* Hf5Te8 (C2/m), neutral V_Hf defect (site 1 of 3), supercell of 26 atoms: OFR2 near-Fermi-level density of states (DOS, window half-width ≈ 0.4 eV) 0.388 states/eV per atom
* TaPt6Al (P4/mmm), neutral V_Al defect, supercell of 32 atoms: DFT-r2SCAN near-Fermi-level density of states (DOS, window half-width ≈ 0.4 eV) 0.416 states/eV per atom
* ScZr3N (Pm-3m): DFT-PBEsol near-Fermi-level density of states (DOS, window half-width ≈ 0.4 eV) 0.899 states/eV per atom
* RuRh2 (P-3m1): DFT (LDA) near-Fermi-level density of states (DOS, window half-width ≈ 0.4 eV) 1.131 states/eV per atom
* ScTiNi4Al2 (P4/mmm), Si substituting for Al (14-fold site), 1 in 8: DFT-PBEsol near-Fermi-level density of states (DOS, window half-width ≈ 0.4 eV) 0.667 states/eV per atom
* La4Pt3Ni (Pmm2), Au_Ni defect, on 1 of 4 sublattice sites: DFT-PBEsol (remark: doubtful: the average over energy may be far from the value at the Fermi level itself, and can even change the other way) near-Fermi-level density of states (DOS, window half-width ≈ 0.4 eV) 0.744 states/eV per atom
* Pb2TaRuO6 (R-3), Bi_Pb defect, on 1 of 6 sublattice sites: r2SCAN+rVV10 near-Fermi-level density of states (DOS, window half-width ≈ 0.4 eV) 0.293 states/eV per atom, DOS spin polarization near E_F -74.41 %, total magnetic moment per cell 2 μ_B, highest spin magnetic moment among all atomic sites 0.536 μ_B
* Ta5Pd2 (I4/mmm), Hf_Ta defect (next to 5 Pd and 9 Ta), on 1 of 25 sublattice sites: DFT-HSE06 near-Fermi-level density of states (DOS, window half-width ≈ 0.4 eV) 0.679 states/eV per atom
* YRuSi (P4/nmm): r2SCAN+SOC near-Fermi-level density of states (DOS, window half-width ≈ 0.4 eV) 0.590 states/eV per atom
* Co2Al5 (P63/mmc): DFT (LDA) near-Fermi-level density of states (DOS, window half-width ≈ 0.4 eV) 0.283 states/eV per atom
* hcp Ru (P63/mmc), Lu substituting for Ru, 1 in 36: DFT-HSE06 near-Fermi-level density of states (DOS, window half-width ≈ 0.4 eV) 0.639 states/eV per atom
* CaZnSn (P6_3mc), Sb_Sn defect, on 1 of 8 sublattice sites: DFT-r2SCAN near-Fermi-level density of states (DOS, window half-width ≈ 0.4 eV) 0.236 states/eV per atom
* CuMn4GaSe8 (I-4m2), Ge_Mn defect, on 1 of 8 sublattice sites: DFT-PBEsol near-Fermi-level density of states (DOS, window half-width ≈ 0.4 eV) 0.599 states/eV per atom, DOS spin polarization near E_F 2.42 %, total magnetic moment per cell 24.16 μ_B, highest spin magnetic moment among all atomic sites 3.467 μ_B
* MgScMoO4 (Imma): r2SCAN+D3(BJ)-ATM near-Fermi-level density of states (DOS, window half-width ≈ 0.4 eV) 0.366 states/eV per atom
* Hf3Ge2 (P4/mbm), Sb_Ge defect, on 1 of 12 sublattice sites: SOGGA near-Fermi-level density of states (DOS, window half-width ≈ 0.4 eV) 0.633 states/eV per atom
* Sc4Mn4PbSi3 (I4mm): DFT-PBEsol near-Fermi-level density of states (DOS, window half-width ≈ 0.4 eV) 0.778 states/eV per atom, DOS spin polarization near E_F -14.50 %, modulus of rigidity (Hill average) 57.45 GPa, polycrystalline Young's modulus (Hill) 147.6 GPa, highest zone-center phonon frequency of the computed cell 362.2 cm-1, highest spin magnetic moment among all atomic sites 2.095 μ_B
* ZrTa4C5 (I4/mmm): DFT-HSE06 near-Fermi-level density of states (DOS, window half-width ≈ 0.4 eV) 0.245 states/eV per atom
* IrCoGe2 (Fm-3m), Si substituting for Ge, 1 in 16: DFT-r2SCAN near-Fermi-level density of states (DOS, window half-width ≈ 0.4 eV) 0.310 states/eV per atom, DOS spin polarization near E_F 20.79 %, total magnetic moment per cell 13.83 μ_B, highest spin magnetic moment among all atomic sites 1.536 μ_B
* HfTaNb (P4/nmm): DFT-PBEsol near-Fermi-level density of states (DOS, window half-width ≈ 0.4 eV) 1.422 states/eV per atom
* FeBiO4 (I4_1md), neutral V_Bi defect, supercell of 36 atoms: DFT-PBEsol near-Fermi-level density of states (DOS, window half-width ≈ 0.4 eV) 0.275 states/eV per atom, DOS spin polarization near E_F 19.60 %, total magnetic moment per cell 18.46 μ_B, highest spin magnetic moment among all atomic sites 2.664 μ_B
* TaTi2Si3 (P2/m), neutral Si vacancy (next to 4 Si, 4 Ta and 4 Ti), 36-atom cell: DFT-HSE06 near-Fermi-level density of states (DOS, window half-width ≈ 0.4 eV) 0.422 states/eV per atom
* Sn4S5Te3 (Pm): HSE06+D3(BJ) near-Fermi-level density of states (DOS, window half-width ≈ 0.4 eV) 0.084 states/eV per atom
* Ir2ZnGa (P4/mmm), neutral Zn_Ga defect, supercell of 32 atoms: DFT-PBEsol near-Fermi-level density of states (DOS, window half-width ≈ 0.4 eV) 0.356 states/eV per atom
* Ta2W3Mo2 (C2/m), neutral Ta_W defect (14-fold site), supercell of 28 atoms: DFT-PBEsol near-Fermi-level density of states (DOS, window half-width ≈ 0.4 eV) 0.558 states/eV per atom